Calculated properties

Task: estimate the PBEsol result for Hg3 Mg1 Te5 Zn1 (space group Imm2).
Answer: volume 32.9 Å³/atom

Task: estimate the r2SCAN result for the neutral point defect Ti_Pb (site 2 of 2) in O6 Pb2 Sn1 Ti1 (space group R3m) (30-atom cell, μi = μi(pure element)) (remark: doubtful: it includes the strain energy of another functional's geometry).
Answer: formation energy -0.39 eV